First-principles data

With scalar-relativistic Hartree-Fock, we obtain for the Cd + La system (two neutral atoms in free space) (lowest electronic state found, relative to the separate atoms) (remark: not checked against measurements) an interaction energy (1.4 Å apart) of 59.40 eV, an interaction energy (1.5 Å apart) of 41.90 eV, an interaction energy (1.6 Å apart) of 29.99 eV, an interaction energy (1.8 Å apart) of 15.94 eV, an interaction energy (2 Å apart) of 8.755 eV and an interaction energy (2.2 Å apart) of 4.780 eV. With DD-PBE0 on HSE06 geometries, we obtain for the vacancy–vacancy complex (V_Zr–V_O) in HfZrO4 (HZO) (Pc) (polar orthorhombic phase, Hf and Zr in alternate (001) planes, charge -1, spin 1/2, on the O site with 1 Hf and 2 Zr at a mean 2.11 Å, about C1 symmetry, nucleus: Zr with 7 O at 2.07 to 2.27 Å, 3.79 Å from the atom with the most spin) (remark: this charge is never the stable one) a quadrupole coupling eQVzz/h of ⁹¹Zr of 16.2 MHz and a net spin on the atom (in its Voronoi cell) of 0.004 electrons. Calculations on an O atom (bonded to 2 In, 1 Ga and 1 Zn; 3.64 Å from the defect) at interstitial H (charge -1; as H on metal; nearest metals Zn at 1.8 Å, In at 1.9 Å, Zn at 2.9 Å, Ga at 3.0 Å and Zn at 3.2 Å) in amorphous In-Ga-Zn oxide (In:Ga:Zn = 1:1:2) with r²SCAN (remark: such values missed their lab check; a learned potential made the glass; usually not the lowest form at this charge) yield a quadrupole coupling C_Q of ¹⁷O of 2.64 MHz and a field-gradient asymmetry η of 0.63. Calculations on an adlayer of NbCp on Si-terminated NbSi2(10-12) (2.05 nm² cell) with r²SCAN+rVV10//rev-vdW-DF2 (remark: not checked against measurements; the surface itself rearranges; lies above a mixture of thinner and denser layers in rev-vdW-DF2) yield a mean formation energy per adsorbate (4.4 per nm², against Nb(s), CH4(g) and H2(g)) of 5.18 eV. With ωB97M-V/SMD//B3LYP-D4, we obtain for the second intermediate in the aqueous cleavage of the Si-N bond of SiF-NH at a corner of the cage Si4(NH)6, whose other corners bear H (a cluster model of silicon nitride) by H3PO4 (3 further explicit waters, etchant at 1 mol/L, associative path; at this point: adduct) a Si-N Wiberg bond order (bond to the leaving group) of 0.36, an intrinsic atomic orbital charge on the central Si of 1.81 e, an intrinsic atomic orbital charge on the leaving N of -0.96 e and a Si-O Wiberg bond order (new bond) of 0.69. Calculations on NH3* → NH2* + H* on Rh(111) precovered with 6.0 N/nm² (1.01 nm² cell) with harmonic transition-state theory on r²SCAN+rVV10//rev-vdW-DF2 (remark: the same calculation in rev-vdW-DF2 missed its lab check on clean surfaces' barriers; the layer has a lower arrangement that the search missed; the slab's lower magnetic state isn't used) yield a log10 of the forward rate constant in s⁻¹ (200 °C) of -4.2, a log10 of the forward rate constant in s⁻¹ (300 °C) of -1.1, a log10 of the forward rate constant in s⁻¹ (400 °C) of 1.0 and a log10 of the reaction probability per collision from the gas (300 °C, if the layer doesn't block it) of -4.4. With RPBE, we obtain for pseudomorphic Ru on Re(0001) (remark: the same calculation in r2SCAN+rVV10 missed its lab check on wetting) an energy per atom to add monolayer 1 from the unstrained bulk metal (negative if it wets) of -0.34 eV, an energy per atom to add monolayer 2 from the unstrained bulk metal of 0.28 eV, an energy per atom to add monolayer 3 from the unstrained bulk metal of 0.01 eV, a change in surface energy from the first monolayer, against the bulk metal of -0.80 J/m², a binding energy per atom of the first monolayer against free atoms (positive if bound) of 6.31 eV and an energy per atom to bury the first monolayer under the substrate's top layer of 0.31 eV. With ωB97M-V/SMD//B3LYP-D4 with no outer waters, we obtain for aqueous-phase [Ru(C2H3N3)(H2O)5]2+ (octahedral, singlet, ligand bound by 1 ring N, protonated at ring N; ligand, in any protonation state: 1,2,4-triazole) a Wiberg bond order from Ru to the ligand's ring N of 0.47, a lowest Wiberg bond order from Ru to water of 0.24 and a highest Wiberg bond order from Ru to water of 0.30. With HISS, we obtain for substitutional nitrogen on the oxygen site with additional hydrogen in the vicinity of the amorphous Al2O3/bixbyite In2O3(001) interface (0.1 Å into the bixbyite In2O3 from interface 1) (remark: one site in one model; the passivant doesn't stay bonded at the defect; includes a wider rearrangement of the stack; the same calculation in HSE06 missed its lab check) a transition level above valence band of bixbyite In2O3 (+4/0) of 1.66 eV. With rev-vdW-DF2, we obtain for CHCHCHCHCC(ads) → CHCCHCHCC(ads) + H(ads) on the Mo(110) surface (remark: this method missed its lab check) an activation barrier from the adsorbed reactant of 0.25 eV. With PBE0-D3(BJ)/SMD//B3LYP-D4, we obtain for the aqueous cleavage of the Hf-O bond of Hf(OH)3-OHf(OH)3 (a cluster model of HfO2) by F⁻ (no further explicit waters, etchant at 1 mol/L, an alternative to the lowest path found, a path on which the metal first binds the new group) (remark: this method missed its lab check; the metal has fewer neighbors than in many solids, so may react far more easily than its film; the metal may hold too few waters; with so few waters the separated reactants lie too high, so the etchant seems too reactive; ωB97M-V's barriers on metals are below measured ones; forms with a further bridge, which can be much lower, were left out) a Gibbs energy barrier at 25 °C (largest rise from the reactants or any minimum reached first) of 103.8 kJ/mol. Calculations on AlMe3 adsorbed on the bare (100) surface of NiO (coverage 0.73 per nm², intact) with RPBE-D3//r²SCAN+rVV10 (remark: not checked against measurements; no Hubbard U) yield an adsorption energy (against half a free Al2Me6 molecule) of -1.61 eV. With r²SCAN ΔSCF on r²SCAN+rVV10 geometries, we obtain for an F atom (in C5HF6O2, which has no bond to the surface; bonded to C; one of 6 alike) of reacted hexafluoroacetylacetone (enol) (split into C5HF6O2 (with no bond to the surface) and H (on O)) on hydroxyl-covered (0001) face of alpha-Al2O3 bearing 15.3 bridged OH groups per square nanometre (coverage 0.73 per nm²) (remark: its lab check passed, but had no case like this; other products may be lower) a core-level F 1s binding energy (from the vacuum level of the adsorbate-free surface, calibrated to one measured line) of 692.51 eV. Calculations on an isolated Ru adatom at the A-type step (square microfacet) of Cu(111) with transition-state theory on PBEsol with r²SCAN+rVV10's prefactor (remark: the same calculation in r2SCAN+rVV10 missed its lab check on barriers; the adatom is metastable, as it's lower once it enters or rearranges the surface) yield a rate per path of descending the step by a hop (25 °C) of 7.3e-06 s⁻¹, a rate per path of descending the step by a hop (100 °C) of 0.024 s⁻¹, a rate per path of descending the step by a hop (250 °C) of 240 s⁻¹ and a rate per path of descending the step by a hop (400 °C) of 41000 s⁻¹. With HSE06 on r²SCAN geometries, we obtain for an O atom (bonded to 3 Ga at 1.86 to 2.02 Å) in amorphous Ga2O3 (defect-free, quenched sample 4) (remark: such values missed their lab check; a learned potential made the glass) a quadrupole coupling C_Q of ¹⁷O of 6.03 MHz. With binary-encounter-Bethe (BEB) theory on Hartree-Fock orbitals with an ωB97M-V threshold, we obtain for gaseous ZrCp(OH)2 (name: (cyclopentadienyl)dihydroxozirconium) (remark: not checked against measurements; Hartree-Fock's electronic state may differ from DFT's) a total electron-impact ionization cross section at 8 eV of 0.466 Å², a total electron-impact ionization cross section at 10 eV of 1.12 Å², a total electron-impact ionization cross section at 12 eV of 2.11 Å², a total electron-impact ionization cross section at 15 eV of 3.84 Å², a total electron-impact ionization cross section at 20 eV of 7.54 Å² and a total electron-impact ionization cross section at 30 eV of 13.0 Å².